{"compound": "V_O plus 2 N replacing 2 neighboring O, near the a-HfO2/a-In2O3 heterointerface", "system": "at a depth of 2.4 Å in amorphous In2O3 from interface 1", "method": "TASK", "remark": "one site in one model; the glass itself may hold the carrier; a nearby site is lower; a lower state of another sort isn't counted; the same calculation in HSE06 missed its lab check", "Et − Ev (+4/+3), a-In2O3 [eV]": 0.34, "Et − Ev (+3/+2), a-In2O3 [eV]": 0.80}